Computed values

[HISS] low-density amorphous InGaZnO4 (5.53 g/cm³) with one O atom replaced by N, fourfold O site in the pristine host, with Ga at 1.90 Å, Zn at 2.02 and 2.12 Å, and In at 2.11 Å (remark: a learned potential made the glass; not checked against measurements, and a related check on crystals missed; a single hole may be bound too weakly; one site in one model): transition level ε(1+/0) measured down from the CBM = 1.01 eV, transition level ε(0/1-) measured down from the CBM = 1.52 eV, transition level ε(1+/0) measured from the VBM = 2.56 eV, transition level ε(0/1-) measured from the VBM = 2.05 eV
[r2SCAN] N-doped amorphous In-Ga-O (one N_O, In:Ga = 3:1), at the oxygen site bound to gallium at 1.93 and 1.93 Å and to indium at 2.13 Å before defect formation (remark: a learned potential made the glass; not checked against measurements, and a related check on crystals missed; a single hole may be bound too weakly; one site in one model): transition level ε(1+/0) measured down from the CBM = -0.04 eV, transition level ε(0/1-) measured down from the CBM = 0.42 eV, transition level ε(1+/0) measured from the VBM = 1.30 eV, transition level ε(0/1-) measured from the VBM = 0.84 eV
[r2SCAN] hydrogen interstitial in a-Ga2O3, model 4 (180 atoms/cell) (remark: a learned potential made the glass; not checked against measurements; the RPA puts such levels lower in energy): conduction band minimum minus the (+1/-1) transition level from the lowest formation energy over sites in each charge state (only the hydride included for -1) = -0.09 eV, Ec − E(+1/-1), lowest-energy site for each charge state = -0.09 eV
[HISS] N on O's site in amorphous In-Ga oxide (In:Ga = 2:1), at an O site originally bonded to Ga at 1.92 Å, Ga at 1.94 Å, In at 2.06 Å (remark: a learned potential made the glass; not checked against measurements, and a related check on crystals missed; a single hole may be bound too weakly; one site in one model): transition level ε(1+/0) measured down from the CBM = 0.35 eV, transition level ε(0/1-) measured down from the CBM = 0.56 eV, transition level ε(1+/0) measured from the VBM = 2.96 eV, transition level ε(0/1-) measured from the VBM = 2.76 eV
[HISS] N-doped amorphous Ga-Zn-O (one N_O, Ga:Zn = 1:5), at the oxygen site bound to gallium at 1.82 and 1.84 Å and to zinc at 1.98 Å before defect formation (remark: a learned potential made the glass; not checked against measurements, and a related check on crystals missed; a single hole may be bound too weakly; one site in one model): transition level ε(1+/0) measured down from the CBM = 3.02 eV, transition level ε(0/1-) measured down from the CBM = 1.50 eV, transition level ε(1+/0) measured from the VBM = 0.36 eV, transition level ε(0/1-) measured from the VBM = 1.89 eV
[HSE06 (relaxed in HSE06)] Cl on O's site in amorphous In-Ga-Zn oxide (In:Ga:Zn = 1:4:1), at an O site originally bonded to Ga at 1.91 Å, Zn at 1.92 Å, In at 2.44 Å (remark: a learned potential made the glass; not checked against measurements; one site in one model; includes a lasting rearrangement of the glass): transition level ε(1+/1-) measured down from the CBM = -1.04 eV
[DD-PBE0] O interstitial in amorphous In-Ga-Zn-O (In:Ga:Zn = 1:1:2), site of a peroxide dumbbell at defect charge 0, one O lying 1.93 Å from Ga and 2.19 Å from In, its partner 2.07 Å from In and 2.20 Å from Zn (remark: a learned potential made the glass; not checked against measurements, and a related check on crystals missed; a single hole may be bound too weakly; one site in one model): transition level ε(0/1-) measured down from the CBM = 1.12 eV, transition level ε(1-/2-) measured down from the CBM = 1.60 eV, transition level ε(0/1-) measured from the VBM = 2.38 eV, transition level ε(1-/2-) measured from the VBM = 1.90 eV
[r2SCAN] F-doped amorphous In-Zn-O (one F_O, In:Zn = 2:1), O site, first coordination shell in the undefected structure: 3 In at 2.04, 2.05, 2.11 Å (remark: a learned potential made the glass; not checked against measurements; one site in one model; the ion has left its site, so it's more like an interstitial near a neutral vacancy; in a larger cell the conduction band may take its electrons): transition level ε(1+/1-) measured down from the CBM = -1.16 eV